compound & space group & case & theory & result \\
\hline
CrMoAs2 & Pmc21 & at 12 GPa & r2SCAN-L & calculated band gap 0.0 eV \\
C10H4Bi2S2 & P21/c & +2% biaxial strain in the (001) plane & rVV10 & density of states within about 0.4 eV of the Fermi energy 0.114 states/eV per atom; ΔE vs. the undeformed cell 2.044 meV/atom; half-trace of the in-plane stress tensor (compression negative) 1.116 GPa \\
Sr2Ni4Si3 (strontium nickel silicide) & I-4m2, no. 119 & - & GGA-PBEsol & degree of spin polarisation around EF -7.90 %; maximum spin magnetic moment on a single atom 0.258 μB \\
C8H7ClO2Ru & P-1 & - & HSE06+D3 & average volume per atom 12 A^3/atom \\
Cu3Mo13 intermetallic & Amm2, no. 38 & under +2.25% shear between [100] and [001] & rev-vdW-DF2 & calculated band gap 0.0 eV \\
Ba2RuZnO6 (barium ruthenium zinc oxide) & I4/mmm, no. 139 & fixed Sr2RuZnO6 cell & r²SCAN & magnetic moment per atom 0.2 μB/atom \\
Ba2LaRuO6 (barium lanthanum ruthenium oxide) & R-3, no. 148 & +2% [0001] uniaxial strain & mBJ & magnetic moment per atom 0.3 μB/atom \\
InB5P3As3 & Cm & - & HSE & density of states within about 0.4 eV of the Fermi energy 0.090 states/eV per atom \\
FeC4O4 & Ibam, no. 72 & fixed RuC4O4 cell & DFT-LDA & hole effective mass (harmonic mean over directions) 2.744 m0 \\
V2Se5 & P21/m & - & rev-vdW-DF2 & density of states within about 0.4 eV of the Fermi energy 0.550 states/eV per atom; degree of spin polarisation around EF 39.85 %; maximum spin magnetic moment on a single atom 1.164 μB \\
Mg2ZrTiO6 (magnesium zirconium titanium oxide) & R3, no. 146 & biaxially strained by +1.2% in the (11-20) plane & r²SCAN & hole effective mass (harmonic mean over directions) 1.982 m0; ΔE vs. the undeformed cell 2.676 meV/atom; half-trace of the in-plane stress tensor (compression negative) 3.540 GPa \\
MgCu2-type ScNi2 & - & -1% [001] uniaxial strain & HSE & calculated band gap 0.0 eV \\